Simulation summary

## GeH(GeH3)(SiH3)-GeH3/HF2⁻ etch reaction (SiGe cluster model, Ge-Ge bond breaking, aqueous), extra explicit H2O: 3, etchant: 1 mol/L, pathway: direct, no adduct
r2SCAN-D4/SMD//B3LYP-D4 results
remark: this method missed its lab check; the change with temperature is unreliable; ωB97M-V's barriers for Ge and SiGe are far above those from measured etch rates
per-bond log10 TST rate (rate in s⁻¹) for 1 M etchant at T = 80 °C: -10.5

## single gas-phase pair of neutral Ti and Bi atoms, lowest state found, referenced to the free atoms
scalar-relativistic ωB97M-V results
remark: not checked against measurements
interaction potential at an internuclear distance of 0.7 Å: 784.7 eV
interaction potential at an internuclear distance of 0.8 Å: 476.9 eV
interaction potential at an internuclear distance of 0.9 Å: 304.1 eV
interaction potential at an internuclear distance of 1 Å: 200.7 eV

## nickel segregated at the Cu(111)∥Ru(0001) coincidence interface, substituting on the most compressed Cu site, one solute atom per 0.72 nm², matched at 13:12 surface cells, rotated by 16.1°, Ru strained by -2.7% and -2.7%
r2SCAN results
remark: not checked against measurements; an idealized interface, with no sites tried inside the Ru
ΔE_seg (bulk Cu substitutional reference, negative = exothermic segregation): 0.03 eV

## monoclinic (P21/c) ZrO2 with Yb on 6.25% of the cation sites and compensating vacancies on 1.56% of the O sites, stress-free, one quasi-random Zr30Yb2O63 cell
r2SCAN+rVV10 results
effective coordination number (ECN) of Yb: 6.3
mean bond length around Yb: 2.216 Å
effective coordination number (ECN) of Zr: 6.6
mean bond length around Zr: 2.141 Å
effective coordination number (ECN) of O: 3.4
mean bond length around O: 2.145 Å

## gas-phase dissociative ionization e⁻ + TiCl3(OSiMe3) → TiCl2(OSiMe3) + Cl⁺ + 2 e⁻
ωB97M-V//ωB97X-D3(BJ) results
remark: not checked against measurements
0 K thermochemical limit for the reaction: 16.79 eV

## bare amorphous HfO2 substrate, reaction MoO2Cl2 → MoO2Cl* + Cl* at a full inhibitor layer of butanethiol (bound by BuSH → C4H9S* + H*; 0.8 per nm²), 1.19 nm² of surface per supercell
r2SCAN+rVV10 results
remark: an unconfirmed saddle; one patch of a glass that a learned potential made
interatomic distance between the reacting molybdenum and oxygen atoms at the transition state: 2.03 Å
interatomic distance between the reacting chlorine and hafnium atoms at the transition state: 3.09 Å
interatomic distance between the reacting molybdenum and chlorine atoms at the transition state: 2.38 Å
interatomic distance between the reacting oxygen and hafnium atoms at the transition state: 2.10 Å

## [Cu(C2H7NO)(H2O)4]2+ (solvent: water), octahedral, doublet, ligand bound by 1 alcohol OH and 1 amine N, protonated at coordinated alcohol O; ligand, in any protonation state: ethanolamine
ωB97M-V/SMD//B3LYP-D4 with no outer waters results
IAO charge on Cu: 1.42 e
intrinsic atomic orbital charge on the ethanolamine ligand: 0.29 e
IAO group charge averaged over the water ligands: 0.07 e
maximum hydrogen IAO charge: 0.441 e
integrated spin density on Cu: 0.76

## gas-phase reaction SiH3OH → SiHOH + H2
optB88-vdW//PBE0-D3(BJ) results
remark: not checked against measurements
enthalpy of reaction at 298 K: 168.7 kJ/mol

## the gas-phase protolysis Ir(EtCp)(chd) + N2H4 → Ir(NH2NH)(chd) + EtCpH, EtCpH: 1-ethylcyclopentadiene, chd: 1,3-cyclohexadiene
ωB97X-D3(BJ) results
ΔSr(T = 298 K, P = 1 bar): 27.5 J/(mol K)
ZPE contribution to the enthalpy of reaction: -3.5 kJ/mol

## amorphous carbon-doped silicon oxide (SiCOH) with a methyl/Si molar ratio of one third (represented by Si30C10O55H30), one HF molecule, transition state with closest guest–host pair H···O at 2.26 Å, in one cell's bottleneck centred 2.5 Å from the nearest atom of the glass without the guest
r2SCAN+rVV10 results
remark: the glass is a bond-switching model; a lower path may be missing
net charge of the molecule from Bader analysis: -0.03 e
molecular bond length: 0.936 Å
maximum atomic displacement of the glass: 0.15 Å
strain energy E_strain of the host glass: 0.05 eV

## amorphous form of InGaZnO4, O atom (bonded to 2 In and 2 Ga; 2.93 Å from the defect) at an O vacancy holding one H (charge +1; as H on metal; the missing O was bonded to 2 Ga and 1 Zn; nearest metals Ga at 1.8 Å, Zn at 2.0 Å, Ga at 2.8 Å, Zn at 3.2 Å and In at 3.3 Å)
r2SCAN results
remark: such values missed their lab check; a learned potential made the glass
¹⁷O quadrupolar coupling constant C_Q: 4.89 MHz
ηQ: 0.57

## adsorbed layer of Al atoms on Co(0001), slab area 0.85 × 10⁻¹⁴ cm² per cell
RPBE//rev-vdW-DF2 results
remark: not checked against measurements; lies above a mixture of thinner and denser layers in rev-vdW-DF2
average formation energy per adsorbate at a coverage of 4.7 nm⁻², relative to bulk Al: -0.31 eV
average formation energy per adsorbate at a coverage of 7.1 nm⁻², relative to bulk Al: -0.47 eV
average formation energy per adsorbate at a coverage of 16.5 nm⁻², relative to bulk Al: -0.31 eV

## dissociation of adsorbed H2 into 2 H adatoms on the Si-terminated TaSi2(10-12) surface
harmonic transition-state theory on optB88-vdW//rev-vdW-DF2 results
remark: the same calculation in rev-vdW-DF2 missed its lab check on barriers; DFT didn't follow the whole path
log10 of the rate constant of the forward reaction in s⁻¹ at 200 °C: 3.4
log10 of the rate constant of the forward reaction in s⁻¹ at 300 °C: 4.6
log10 of the rate constant of the forward reaction in s⁻¹ at 400 °C: 5.3
log₁₀(k_−1/s⁻¹), reverse step, per site with θ = 1 for each reacting adsorbate, T = 300 °C: 3.1
log₁₀ of the surface reaction probability per collision from the gas phase at 300 °C: -6.5

## near-interface oxygen vacancy in a-HfO2/a-InGaZn4O7, 0.8 Å into the amorphous HfO2 from interface 2, total charge 0, reaction: the O vacancy + H2 → 2 H on its cations
r2SCAN + transition-state theory with a kT/h prefactor results
remark: one path at one site in one model; not checked against measurements
log10 of the ZPE-corrected reverse rate constant in s⁻¹ at 125 °C: 2.1
log10 of the ZPE-corrected reverse rate constant in s⁻¹ at 400 °C: 6.8

## In:HfO2 in the non-polar Pbcn phase, with In on 12.5% of cation sites and compensating V_O on 3.12% of O sites, σ = 0, single SQS configuration, Hf28In4O62
PBEsol results
remark: not checked against measurements
computed E_gap (counting any defect levels): 3.09 eV

## substitutional Co on Si sites at the Σ11 (113)[1-10] symmetric tilt grain boundary of fluorite-type CoSi2, antisite atoms at a planar density of 1 per 0.94 nm²
RPBE results
remark: not checked against measurements; the fracture surfaces are metastable
ΔW_sep per antisite atom (Rice-Wang, negative for embrittlement), antisite atom at its as-cleaved position: 0.60 eV

## solution-phase reaction SiF2(NH2)(NHSiH3) + H2O → SiH3(NH2) + SiF2(OH)(NH2) (solvent: water), undissociated solutes at 1 mol L⁻¹ in pure water, no explicit solvent molecules
DLPNO-CCSD(T)/CBS//B3LYP-D4 plus ωB97M-V/SMD solvation results
remark: checked against only a few measurements
ΔG at 25 °C: -31.8 kJ/mol

## (001) silicon with ZrO2 over an interlayer of SiO2, O atom (bonded to 3 Zr at 2.04 to 2.18 Å; 1.3 Å into the amorphous ZrO2 from the SiO2/ZrO2 interface nearest the channel's lower face) in a stack
HSE06 ΔSCF results
remark: atoms' shifts narrowly missed their lab check; one small model of the interface; includes this model's interface dipole
O 1s binding energy shift with respect to the average peak position within the amorphous SiO2 on the upper surface of the channel: -1.48 eV

## MoF6/NiSi(010), clean surface, Pnma setting (b shortest), non-dissociative adsorption, θ = 0.89 nm⁻²
r2SCAN+rVV10 results
remark: not checked against measurements; partly dissociated, with a bond stretched by over 18%; the thin slab distorts; the surface is metastable, as it has a lower form; at best metastable, as a reacted form is lower in r2SCAN+rVV10
ΔE_ads (negative means binding): -3.55 eV

## the reaction RuH(PF2)(PF3)2* → RuH(PF3)2* + PF2* on Ru(0001)
RPBE//rev-vdW-DF2 results
remark: the saddle has no imaginary mode on a rigid slab; an earlier saddle may be higher
ETS − EIS, with the adsorbed reactant as initial state: 0.70 eV

## hydroxylated α-Al2O3(0001), with 15.3 bridging OH per nm², reaction O-H* + O-AlMe(OiPr)* → (O)2Al(OiPr)* + CH4 (later ligand exchange; following O-H* + AlMe2(OiPr) → O-AlMe(OiPr)* + CH4; the grafted Al is bonded to one O and one OH of the surface), 1.37 nm² cell
transition-state theory on RPBE//r2SCAN+rVV10 results
remark: r2SCAN+rVV10 missed its lab check on barriers
log10[k(100 °C)/s⁻¹]: 0.7
log10[k(200 °C)/s⁻¹]: 3.3
log10[k(300 °C)/s⁻¹]: 5.0
log10[k(400 °C)/s⁻¹]: 6.2

## ordered PbZr0.5Ti0.5O3 [R3m], W at an interstitial site
DD-RSH-CAM results
remark: a lower state may be missing; spin-orbit coupling matters here, and is left out; less sure for a partly filled d or f shell; this method missed its lab check
(+1/-2) level relative to the valence band maximum: 3.49 eV
(+1/-2) level's depth below the conduction band minimum: 0.90 eV

## gaseous H
ωB97M-V//ωB97X-D3(BJ) results
GS spin multiplicity: 2

## pristine Cu(111), reaction BuNH2 → C4H10N* + H* (by C-H scission; BuNH2 = butylamine), A = 0.88 nm², P = 10 Pa
transition-state theory on rev-vdW-DF2//r2SCAN+rVV10 results
remark: this method missed its lab check on sticking probabilities; assumes that the H is carried off; the product is barely a minimum
common logarithm of the net per-site reaction rate in s⁻¹ at 150 °C, competition from other reactions ignored: -1.5
common logarithm of the net per-site reaction rate in s⁻¹ at 250 °C, competition from other reactions ignored: -1.2
common logarithm of the net per-site reaction rate in s⁻¹ at 350 °C, competition from other reactions ignored: -0.9
common logarithm of the net per-site reaction rate in s⁻¹ at 450 °C, competition from other reactions ignored: -0.7

## h-BN [P6_3/mmc], Cl at an interstitial site
DD-RSH-CAM results
remark: a lower state may be missing; this method missed its lab check on levels
emission bandwidth at 300 K for electron capture by a center of charge 0: 0.82 eV

## reaction Al(EtCp)I2* → Al(EtCp)I* + I* on Al/Co-terminated CoAl(110)
RPBE//rev-vdW-DF2 results
remark: this method puts whole depositions too far uphill; a bond is so stretched that an adsorbate may be little more than its pieces
reaction energy with each species adsorbed separately: -0.28 eV

## pristine Cu2O(111), ordered monolayer of the phosphonic acid C7H9O3P (R-PO(OH)2 → RPO3H* + H*, R = benzyl, H* on a surface anion), coverage 4.84 molecules nm⁻², 3 per surface cell
r2SCAN+rVV10 on rev-vdW-DF2 geometries results
remark: this kind of calculation missed its lab check; such changes were mostly too negative; a non-stoichiometric surface may be more stable; not every molecule is bonded to the surface; protons moved, so the layer isn't quite the equation's product; includes a rearrangement of the surface
work function change upon coating (vacuum level shift, no band bending): -0.94 eV

## SiO2 on Si3N4, N atom (bonded to 3 Si at 1.69 to 1.78 Å; 2.9 Å from the defect's centre; 6.5 Å into the amorphous Si3N4 from the interface) at an N vacancy (charge -1; 4.6 Å into the amorphous Si3N4 from the interface) in a stack
HSE06 ΔSCF results
remark: atoms' shifts narrowly missed their lab check; one small model of the interface
N 1s binding energy shift relative to the average inside the defect-free amorphous Si3N4: -1.35 eV

## monoclinic ZrO2 [P2_1/c], oxygen divacancy, charge -1, spin 1/2, on the O site with 4 Zr at a mean 2.21 Å and the O site with 4 Zr at a mean 2.21 Å, about Ci symmetry, nucleus: Zr with 7 O at 2.05 to 2.28 Å, 4.07 Å from the atom with the most spin, mean of 2 alike
HSE06 results
remark: hardly checked against measurements for such a metal; much of the isotropic part may be the PAW potential's error; the isotropic part is numerically unsure by about 3 MHz; the orbital term is left out, and may be large; the isotropic part lacks core polarization
⁹¹Zr Fermi contact term A_iso: -2.45 MHz

## perovskite superlattice with SrTiO3 and LaAlO3 layered parallel to the (001) plane, 3/1 cation-plane stacking, zero stress, P4bm symmetry
PBEsol results
remark: not checked against measurements
frequency of the lowest optical mode at Γ in the 40-atom cell without LO-TO splitting: 44 cm^-1
frequency of the hardest optical Γ mode in the 40-atom cell with no LO-TO correction: 828 cm^-1

## regular Zn-O bond near the a-SiO2/a-InGaZnO4 interface, 0.6 Å into the amorphous SiO2 from interface 1, total charge 0, reaction: Zn-O + H2O → Zn-OH + H-O
r2SCAN+rVV10 results
remark: one path at one site in one model; the bonds that change differ from those named; not checked against measurements
forward activation energy: 1.93 eV
barrier height for the reverse reaction: 0.27 eV
ΔE = E_final − E_initial: 1.66 eV

## Ir(acac) adsorbed on Ir(211), acac: acetylacetonate
RPBE//rev-vdW-DF2 results
remark: the same calculation in rev-vdW-DF2 missed its lab check
E_form using solid Ir and CH4, H2O and H2 gases as references: 5.97 eV